According to RPBE//rev-vdW-DF2, the reaction Rh(acac)(CO)2* → Rh(CH3C(O)CHC(CH2)O)(CO)2* + H* on Rh(211) precovered with 5.6 CH3 per nm² (1.78 nm² cell, acac: acetylacetonate) (remark: the reactant is unbound in this method, so this means little) has an activation energy from the adsorbed reactant of 0.61 eV.